First-principles data

compound	space group	case	method	hole mobility μh at 300 K along the second-highest-mobility axis (AMSET) [cm2/V·s]	relative contribution of polar optical phonons to hole scattering in the pure crystal at 300 K [%]	polar optical phonon scattering rate of holes in the pure crystal at 300 K [per ps]	AMSET-calculated mobility at 300 K for a hole concentration of 10¹⁹ cm⁻³ [cm2/V·s]	σ (p = 10¹⁹ cm⁻³, 300 K, AMSET) [S/cm]	peak p-type ZT at 300 K with an assumed lattice thermal conductivity
LaCuOS	P4/nmm	temperature: 300, carriers: holes, doping: 19	r2SCAN meta-GGA	13	97	134.8	13	20	0.37